compound	system	functional	remark	isotropic part of the ⁷⁵As hyperfine interaction [MHz]	axial component T of the As-75 hyperfine tensor (A∥ = a_iso + 2T) [MHz]
GaAs (gallium monoarsenide)	Fe_i, charge +2, spin 2, about C3v symmetry, nucleus: As with 4 Ga at 2.43 to 2.46 Å, 4.7 Å from the atom with the most spin, mean of 3 alike	PBEsol on HSE06 geometries	the isotropic part lacks core polarization; in a test radical the isotropic part was over 25% off the all-electron value	2.68	1.00